HSE06 gives Ti4PtPd in P4/mmm a lowest optical phonon at the zone centre (negative if imaginary) of 92.97 cm⁻¹.
r2SCAN gives In4N2PAs in Pm (+2.25% shear strain between [010] and [001]) a lowest optical phonon at the zone centre (negative if imaginary) of 43.47 cm⁻¹.
PET-OMat-S (machine-learned potential) predicts that Fe4Al3 in I4/mmm (+4.5% uniaxial strain along [001]) has a lowest optical phonon at the zone centre (negative if imaginary) of 115.4 cm⁻¹.
HSE06 gives WNi4 in I4/m (+2% uniaxial strain along [100]) a lowest optical phonon at the zone centre (negative if imaginary) of 164.0 cm⁻¹.